formula & symmetry & case & functional & share of the lattice thermal conductivity that is tunnelling between modes at 300 K by the Boltzmann equation in a learned potential [%] & share of the heat-carrying phonons' scattering that is by four-phonon collisions at 300 K by the Boltzmann equation in a learned potential [%] & free path beyond which half of the heat is carried at 300 K by the Boltzmann equation in a learned potential [nm] & lattice thermal conductivity along a at 300 K by the Boltzmann equation in a learned potential [W/(m K)] & lattice thermal conductivity along b at 300 K by the Boltzmann equation in a learned potential [W/(m K)] & lattice thermal conductivity along c at 300 K by the Boltzmann equation in a learned potential [W/(m K)] \\
\hline
Sc4C3 & I-43d & temperature: 300 & Boltzmann equation in PET-MAD, on a structure that the potential relaxed and DFT didn't & 7.50 & 10.1 & 19.7 & 11.06 & 11.06 & 11.06 \\
Cu$_2$SiTe$_3$ & Cmc2$_1$ & temperature: 300 & Boltzmann equation in PET-MAD, on a structure that the potential relaxed and DFT didn't & 1.48 & 16.1 & 118.8 & 5.58 & 5.92 & 6.79 \\
Mg$_3$As$_2$ & Ia$\bar{3}$ & temperature: 300 & Boltzmann equation in PET-MAD, on a structure that the potential relaxed and DFT didn't & 8.97 & 3.8 & 82.2 & 4.84 & 4.84 & 4.84 \\
ZnWN$_2$ & P3m1 & temperature: 300 & Boltzmann equation in PET-MAD, on a structure that the potential relaxed and DFT didn't & 0.39 & 6.5 & 49.0 & 36.75 & 36.75 & 9.99 \\
PdV4O9 & P4/n & temperature: 300 & Boltzmann equation in PET-OMat, on a structure that the potential relaxed and DFT didn't & 10.73 & 8.9 & 10.4 & 6.83 & 6.83 & 11.14 \\
YCuTe$_2$ & P3m1 & temperature: 300 & Boltzmann equation in PET-MAD, on a structure that the potential relaxed and DFT didn't & 2.13 & 10.7 & 47.9 & 4.33 & 4.33 & 3.08 \\
Zr$_3$Ni$_3$InGeBi & Cm & temperature: 300 & Boltzmann equation in PET-MAD, on a structure that the potential relaxed and DFT didn't & 2.12 & 2.7 & 51.8 & 6.10 & 6.19 & 7.64 \\
ZnBeTe$_2$ & Pmn2$_1$ & temperature: 300 & Boltzmann equation in PET-MAD, on a structure that the potential relaxed and DFT didn't & 0.21 & 9.1 & 322.1 & 21.56 & 19.96 & 19.86 \\
Sr3HgHf2Zr2O12 & P1 & temperature: 300 & Boltzmann equation in PET-MAD, on a structure that the potential relaxed and DFT didn't & 31.21 & 7.4 & 3.7 & 1.95 & 2.02 & 1.93 \\
K$_2$BaTiO$_4$ & Pnma & temperature: 300 & Boltzmann equation in PET-MAD, on a structure that the potential relaxed and DFT didn't & 19.01 & 5.9 & 8.5 & 1.47 & 3.34 & 1.16 \\
LuBO$_3$ & C2/c & temperature: 300 & Boltzmann equation in PET-MAD, on a structure that the potential relaxed and DFT didn't & 9.35 & 9.8 & 53.7 & 4.14 & 3.53 & 4.72 \\
Zn$_2$W$_3$O$_8$ & P2$_1$3 & temperature: 300, grain: 50 & Boltzmann equation in PET-MAD, on a structure that the potential relaxed and DFT didn't & 4.17 & 5.6 & 131.1 & 7.12 & 7.12 & 7.12 \\